PBEsol's harmonic phonons, and in part a learned potential's expansion of a structure that it relaxed and DFT didn't run on Sr3PCl3 in Pm-3m, no. 221 finished: band gap zero-point renormalisation (ZPR) = -100 meV, band gap renormalization at room temperature relative to the static lattice = -116 meV, bandgap temperature coefficient dE_g/dT at room temperature = -0.159 meV/K
PBEsol's harmonic phonons, and in part a learned potential's expansion of a structure that it relaxed and DFT didn't run on K2PdF4 in P4/mmm, no. 123 finished: band gap zero-point renormalisation (ZPR) = -674 meV, band gap renormalization at room temperature relative to the static lattice = -966 meV, bandgap temperature coefficient dE_g/dT at room temperature = -1.752 meV/K
PBEsol's harmonic phonons, and in part a learned potential's expansion of a structure that it relaxed and DFT didn't run on antifluorite Li2Te finished: band gap zero-point renormalisation (ZPR) = -108 meV, band gap renormalization at room temperature relative to the static lattice = -161 meV, bandgap temperature coefficient dE_g/dT at room temperature = -0.324 meV/K
PBEsol's harmonic phonons, and in part a learned potential's expansion of a structure that it relaxed and DFT didn't run on SrMg2As2 in P-3m1, no. 164 finished: band gap zero-point renormalisation (ZPR) = -52 meV, band gap renormalization at room temperature relative to the static lattice = -91 meV, bandgap temperature coefficient dE_g/dT at room temperature = -0.201 meV/K
PBEsol's harmonic phonons, and in part a learned potential's expansion of a structure that it relaxed and DFT didn't run on TlMgF3 in Pm-3m finished: band gap zero-point renormalisation (ZPR) = -474 meV, band gap renormalization at room temperature relative to the static lattice = -682 meV, bandgap temperature coefficient dE_g/dT at room temperature = -1.185 meV/K